DFT results

| Compound | Space group | System | Theory | Remark | Result |
|---|---|---|---|---|---|
| trigonal Sc2Ge2Te5 | P-3m1 | -2.25% biaxial strain in the (0001) plane | rev-vdW-DF2 | - | strain normal to the (0001) plane 1.658 % |
| hexagonal AlB2N3 | P6_3/mmc | - | DFT-PBEsol | - | mean electron mass 0.71 electron masses |
| trigonal Sr2ZrVS6 | P-3m1 | - | DFT-r2SCAN | - | net moment 0.10 μB per atom |
| Hf2Zr2N3 | R3m | - | PET-OMAD-S (machine-learned potential) | without LO-TO splitting | top optical phonon 589 cm⁻¹ |